Calculated properties

InAuNi (F-43m); r²SCAN; formation energy: -0.07 eV/atom
CdCaAsCl (R-3m), fixed CaZnAsCl cell; HSE06+D3(BJ); calculated smallest direct gap: 2.232 eV
Al2Co2Ge (P-3m1); HSE06; volume: 13.0 Å³/atom
YLu2F3Br6 (C2/m), -0.5% uniaxial strain along [001]; HSE06+D3(BJ); calculated smallest direct gap: 4.994 eV; energy relative to the unstrained cell: 0.079 meV/atom; uniaxial stress, positive in tension: -0.186 GPa
NiIr4 (R-3m); PET-OMat-S (machine-learned potential) (remark: without LO-TO splitting); highest zone-center phonon frequency: 252 cm-1
Li3TaSe2Te2 (Cmm2), +0.75% uniaxial strain along [010]; GGA-PBEsol; energy relative to the unstrained cell: 0.059 meV/atom; uniaxial stress, positive in tension: 0.079 GPa
WIrO4 (I4_1md); GGA-PBEsol; bulk modulus: 276 GPa
Sn2VTa (Imm2); GGA-PBEsol; calculated band gap: 0.00 eV
CdMgSTe (P3m1), uniaxial strain ε = +0.5% along [0001]; HSE06; volume: 29.2 Å³/atom
MgZn2Nb (P4/mmm); HSE06; calculated band gap: 0.00 eV
Hf3VC4 (Pm-3m); GGA-PBEsol; bulk modulus: 259 GPa
ordered WSi0.5Ge0.5 (P2/m), fixed Ti2SiGe cell; vdW-DF2 (remark: doubtful: a control may not isolate what it is meant to, or may not be quite as described); density of states within about 0.2 eV of the Fermi level: 0.872 states/eV per atom; mean Fermi velocity: 4.041 10⁵ m/s
Cd2KBO3BrCl (R3); Hartree-Fock; volume: 27.3 Å³/atom
Rh2Mg2Ge (C2/m); GGA-PBEsol; volume: 16.7 Å³/atom
NaC (Immm); MACE-MPA-0 (machine-learned potential); formation energy: 0.15 eV/atom; vs expt.: Na2C2 (I41/acd): formation enthalpy = 17.18 kJ/mol (298 K)
InB3P2Sb2 (P3m1); HSE06; volume: 18.0 Å³/atom